## cupric oxide [P4_2/mmc]
PBE+D3(BJ) results
D(E) averaged from about 0.2 eV below to about 0.2 eV above E_F: 0.563 states/eV per atom
mean Fermi speed: 2.926 10⁵ m/s

## BiSb3Te6 [Cm], freestanding sheet, layer number N = 1
PBE+D3(BJ) results
direction-averaged hole mass m_h (harmonic mean): 0.256 mₑ